Simulation summary

We ran optB88-vdW on a neutral Te interstitial in ScTe (P4/nmm) (32-atom cell, Sc-rich) (remark: doubtful: it includes the strain energy of another functional's geometry) and found that its E_form is 4.7 eV. When a neutral phosphorus antisite on the ruthenium site in orthorhombic TaRuP (Pnma) (supercell size: 24 atoms, reference: pure elements) is calculated with DFT (r2SCAN), the E_form is 3.5 eV. When a neutral vacant selenium site (next to 2 Bi and 1 In) in monoclinic Bi2InSe4I (C2/m) (supercell size: 24 atoms, reference: pure elements) is calculated with DFT-PBEsol, the E_form is 1.7 eV. We ran DFT-PBEsol on a neutral tungsten antisite on the tantalum site in monoclinic TaW4Mo (P21/m) (supercell size: 24 atoms, reference: pure elements) and found that its E_form is 0.4 eV. We ran DFT-PBEsol on a neutral calcium antisite on the indium site in orthorhombic Ca5InGa2 (Fmmm) (supercell size: 32 atoms, reference: pure elements) and found that its E_form is 2.0 eV. We ran r2SCAN+rVV10 on a neutral vacant aluminum site in rhombohedral CrAlF6 (R-3) (supercell size: 32 atoms, reference: pure elements) and found that its E_form is 12.9 eV. When a neutral vacant germanium site (next to 1 C) in monoclinic Ge2Si2C (Cm) (supercell size: 50 atoms, reference: pure elements) is calculated with hybrid DFT (HSE06) (remark: doubtful: it includes the strain energy of another functional's geometry), the E_form is 2.7 eV. When a neutral vacant tin site in orthorhombic SnSCNF (Pnma) (supercell size: 40 atoms, reference: pure elements) is calculated with r2SCAN+rVV10 (remark: doubtful: it includes the strain energy of another functional's geometry), the E_form is 3.7 eV.